Simulation summary

Crystal  Space group  System  Method  Result
Co3Al  Fm-3m  -  DFT (PBEsol)  resistivity at 300 K 7.9 μΩ cm
YKS<sub>2</sub>  R-3m  n-type carriers  HSE06 + SOC  Seebeck coefficient at 300 K (doping 1e+18 per cm³) -536 μV/K; Seebeck coefficient at 300 K (doping 1e+19 per cm³) -339 μV/K; Seebeck coefficient at 300 K (doping 1e+20 per cm³) -156 μV/K; Seebeck coefficient at 300 K (doping 1e+21 per cm³) -43 μV/K
Ga<sub>3</sub>FeLa<sub>4</sub>O<sub>12</sub>  P-1  T = 300 K  r²SCAN+U  frequency below which heat is carried (50%) 55 cm-1; frequency below which heat is carried (90%) 258 cm-1
Ge<sub>8</sub>Se<sub>7</sub>S  P-1  n-type carriers  HSE06 + SOC  highest power factor over relaxation time (300 K) 27 ×10¹⁰ W/(m K² s); highest power factor over relaxation time (600 K) 50 ×10¹⁰ W/(m K² s); highest power factor over relaxation time (900 K) 64 ×10¹⁰ W/(m K² s)